Calculations on the 193Ir nuclear gamma resonance (NGR) spectrum of rhombohedral Ba-Sr-Ir compound Ba₆Sr₈Ir (R3̄, no. 148) with r2SCAN meta-GGA yield an isomer shift against Ir metal (Ir) of 2.85 mm/s. With r2SCAN meta-GGA, we obtain for Sr2Cu2CmRuO9 (P3m1) a net moment of 4.03 μB per formula unit, a magnetisation of 0.27 T and a spin polarisation at Fermi level of -68 %.